First-principles data

Q: What does TASK on r2SCAN geometries give for Mn-doped 3C-SiC (F-43m) with 3.12% of the C sites substituted (1.5×10²¹ cm⁻³) (neutral dopant superlattice, lattice fixed at the undoped r2SCAN value, Cs site, without SOC) (remark: not checked against measurements; another form is close in energy, and other methods may prefer it)?
A: The minority-spin energy shift of the lowest split CBM component (doped minus undoped) is -0.788 eV, the spectral weight of the lowest component of the split conduction band minimum in the minority-spin channel is 10 %, the shift of the second-lowest minority-spin CBM-derived level upon doping is -0.503 eV, the CBM spectral weight in the second lowest of its split levels (minority spin) is 15 %, the doping-induced shift of the third-lowest level into which the conduction band edge splits, minority spin is -0.006 eV and the spectral weight of the third-lowest level into which the conduction band edge splits, minority spin is 30 %.

Q: What does LAK on r2SCAN geometries give for bulk AlAs (F-43m) in which 3.12% of the arsenic sites are occupied by oxygen (impurity density 6.8×10²⁰ cm⁻³) (neutral dopants in a periodic supercell, lattice constants fixed at the undoped r2SCAN values, 3m site symmetry, without SOC) (remark: not checked against measurements)?
A: The minority-spin energy shift of the lowest split CBM component (doped minus undoped) is -0.481 eV, the spectral weight of the lowest component of the split conduction band minimum in the minority-spin channel is 8 %, the shift of the second-lowest minority-spin CBM-derived level upon doping is 0.020 eV, the CBM spectral weight in the second lowest of its split levels (minority spin) is 65 %, the doping-induced shift of the third-lowest level into which the conduction band edge splits, minority spin is 0.206 eV and the spectral weight of the third-lowest level into which the conduction band edge splits, minority spin is 24 %.

Task: estimate the TASK on r2SCAN geometries result for Ce-doped cubic SrTiO3 (Pm-3m) with 3.7% of the Ti sites substituted (6.2×10²⁰ cm⁻³) (without spin-orbit coupling, periodic arrangement of neutral dopant atoms, undoped bulk r2SCAN cell dimensions) (remark: not checked against measurements; forms that distort the whole host were lower).
Answer: ΔEC on doping, lowest sublevel of the split edge 0.033 eV, spectral weight carried by the lowest level arising from the conduction-band-edge splitting 81 %, energy shift on doping of the second-lowest component of the split conduction band minimum 0.323 eV and Bloch spectral weight of the next-to-lowest level of the split CB edge 17 %

Task: estimate the TASK on r2SCAN geometries result for bulk InAs (F-43m) in which 3.12% of the arsenic sites are occupied by nitrogen (impurity density 5.6×10²⁰ cm⁻³) (ordered neutral dopants, r2SCAN+rVV10 lattice parameters of the pristine host, spin-orbit coupling neglected) (remark: not checked against measurements).
Answer: ΔEC on doping, lowest sublevel of the split edge -0.350 eV, spectral weight carried by the lowest level arising from the conduction-band-edge splitting 82 %, energy shift on doping of the second-lowest component of the split conduction band minimum 0.857 eV and Bloch spectral weight of the next-to-lowest level of the split CB edge 12 %

Q: What does TASK on r2SCAN+rVV10 geometries give for 2H-WS2 (P63/mmc) with F on 1% of the S sites (3.7×10²⁰ cm⁻³) (bulk layered crystal, periodic array of neutral dopants, at the undoped r2SCAN+rVV10 lattice, site symmetry m, no spin-orbit coupling) (remark: not checked against measurements; another form is close in energy, and other methods may prefer it)?
A: The minority-spin energy shift of the lowest split CBM component (doped minus undoped) is -0.026 eV, the spectral weight of the lowest component of the split conduction band minimum in the minority-spin channel is 63 %, the shift of the second-lowest minority-spin CBM-derived level upon doping is 0.026 eV and the CBM spectral weight in the second lowest of its split levels (minority spin) is 31 %.

Task: estimate the LAK on r2SCAN geometries result for Ge (Fd-3m) with Se on 3.12% of the Ge sites (1.4×10²¹ cm⁻³) (periodic array of neutral dopants, at the undoped r2SCAN lattice, no spin-orbit coupling, conduction band edge taken at L) (remark: not checked against measurements; its carriers are neither clearly free nor bound; the conduction band edge is ill-defined).
Answer: ΔEC on doping, lowest sublevel of the split edge -0.803 eV, spectral weight carried by the lowest level arising from the conduction-band-edge splitting 20 %, energy shift on doping of the second-lowest component of the split conduction band minimum -0.060 eV and Bloch spectral weight of the next-to-lowest level of the split CB edge 74 %

Q: What does LAK on r2SCAN geometries give for Ge:Zn (Fd-3m, 3.12 at.% substitutional, N_Zn = 1.4×10²¹ cm⁻³) (neutral dopants in a periodic supercell, undoped r2SCAN lattice parameters, without SOC, CBM taken at L) (remark: not checked against measurements)?
A: The ΔEC on doping, lowest sublevel of the split edge is 0.107 eV, the spectral weight carried by the lowest level arising from the conduction-band-edge splitting is 73 %, the energy shift on doping of the second-lowest component of the split conduction band minimum is 0.420 eV and the Bloch spectral weight of the next-to-lowest level of the split CB edge is 18 %.

Task: estimate the TASK on r2SCAN+rVV10 geometries result for 2H-MoTe2 (P63/mmc) substitutionally doped with oxygen to 5.4×10²⁰ cm⁻³ (2.08% of the tellurium sites) (ordered uncharged dopants in a bulk layered crystal, r2SCAN+rVV10-optimized lattice of the undoped material, spin-orbit effects ignored) (remark: not checked against measurements).
Answer: ΔEC on doping, lowest sublevel of the split edge -0.048 eV, spectral weight carried by the lowest level arising from the conduction-band-edge splitting 13 %, energy shift on doping of the second-lowest component of the split conduction band minimum 0.052 eV and Bloch spectral weight of the next-to-lowest level of the split CB edge 79 %

Q: What does LAK on r2SCAN geometries give for the F-43m phase of BP with Mg-for-B substitution at 3.12% of the B positions (doping level 1.3×10²¹ cm⁻³) (without spin-orbit coupling, periodic arrangement of neutral dopant atoms, undoped bulk r2SCAN cell dimensions) (remark: not checked against measurements; its carriers are neither clearly free nor bound)?
A: The ΔEC on doping, lowest sublevel of the split edge is 0.072 eV, the spectral weight carried by the lowest level arising from the conduction-band-edge splitting is 84 %, the energy shift on doping of the second-lowest component of the split conduction band minimum is 0.216 eV and the Bloch spectral weight of the next-to-lowest level of the split CB edge is 9 %.

Q: What does LAK on r2SCAN geometries give for In2O3 (Ia-3) with Mo on 3.12% of the In sites (9.5×10²⁰ cm⁻³) (periodic array of neutral dopants, site beside 6 O, at the undoped r2SCAN lattice, site symmetry -3, no spin-orbit coupling) (remark: not checked against measurements; another form is close in energy, and other methods may prefer it; dopant states pin the Fermi level, so the carrier count is an estimate)?
A: The dopant-induced energy shift of the lowest level arising from conduction-band-edge splitting in the majority-spin channel is 0.023 eV, the spectral weight (lowest level of the split CB edge, majority spin) is 81 %, the dopant-induced energy shift of the second-lowest level arising from conduction-band-edge splitting in the majority-spin channel is 0.299 eV and the second-lowest split CB-edge level spectral weight, majority spin is 17 %.

Q: What does HSE06 on r2SCAN+rVV10 geometries give for Re-doped 2H-WSe2 (P63/mmc, 12.5% of W sites substituted, 2.0×10²¹ cm⁻³) (layered bulk, q = 0 dopants in a periodic supercell, cell fixed at the host r2SCAN+rVV10 lattice, dopant site mm2, spin-orbit coupling not included) (remark: not checked against measurements; another form is close in energy, and other methods may prefer it; its carriers are neither clearly free nor bound; the conduction band edge is ill-defined)?
A: The minority-spin energy shift of the lowest split CBM component (doped minus undoped) is -0.552 eV, the spectral weight of the lowest component of the split conduction band minimum in the minority-spin channel is 37 %, the shift of the second-lowest minority-spin CBM-derived level upon doping is 0.018 eV, the CBM spectral weight in the second lowest of its split levels (minority spin) is 17 %, the doping-induced shift of the third-lowest level into which the conduction band edge splits, minority spin is 0.312 eV and the spectral weight of the third-lowest level into which the conduction band edge splits, minority spin is 38 %.

Task: estimate the LAK on r2SCAN geometries result for AlN (P63mc) at a doping level of 1.3×10²¹ cm⁻³ (2.78% substitution of N by Bi) (without spin-orbit coupling, periodic arrangement of neutral dopant atoms, undoped bulk r2SCAN cell dimensions) (remark: not checked against measurements).
Answer: ΔEC on doping, lowest sublevel of the split edge -0.159 eV, spectral weight carried by the lowest level arising from the conduction-band-edge splitting 82 %, energy shift on doping of the second-lowest component of the split conduction band minimum 1.248 eV and Bloch spectral weight of the next-to-lowest level of the split CB edge 9 %

Task: estimate the r2SCAN result for cubic ZnS (F-43m) with I at 6.25% of the S positions and a dopant density of 1.6 × 10²¹ /cm³ (without spin-orbit coupling, periodic arrangement of neutral dopant atoms, undoped bulk r2SCAN cell dimensions) (remark: not checked against measurements).
Answer: ΔEC on doping, lowest sublevel of the split edge -0.147 eV, spectral weight carried by the lowest level arising from the conduction-band-edge splitting 72 %, energy shift on doping of the second-lowest component of the split conduction band minimum 0.583 eV and Bloch spectral weight of the next-to-lowest level of the split CB edge 26 %